Computed values

AlCl3 on Al/Co-terminated CoAl(110) by rev-vdW-DF2 (remark: some starts fell apart, so it may be short-lived) -> zero-point energy change on adsorption 0.01 eV, net Bader charge on the adsorbate -0.15 e, work function change on adsorption (one adsorbate per 0.91 nm²) 0.71 eV, highest harmonic wavenumber of the adsorbate 481 cm-1
SiCl3F on Co/Si-terminated CoSi(100) by rev-vdW-DF2 -> zero-point energy change on adsorption 0.02 eV, net Bader charge on the adsorbate -0.02 e, work function change on adsorption (one adsorbate per 1.17 nm²) -0.24 eV, highest harmonic wavenumber of the adsorbate 899 cm-1
Ir(MeCp)(chd) adsorbed on Ir(211), chd: 1,3-cyclohexadiene by rev-vdW-DF2 (remark: some starts fell apart, so it may be short-lived) -> zero-point energy change on adsorption -0.11 eV, net Bader charge on the adsorbate -0.28 e, work function change on adsorption (one adsorbate per 1.82 nm²) -0.99 eV, highest harmonic wavenumber of the adsorbate 3072 cm-1
SiHI3 adsorbate on NiSi2(111), Si-terminated by rev-vdW-DF2 -> zero-point energy change on adsorption 0.01 eV, net Bader charge on the adsorbate -0.01 e, work function change on adsorption (one adsorbate per 1.15 nm²) -0.25 eV, highest harmonic wavenumber of the adsorbate 2175 cm-1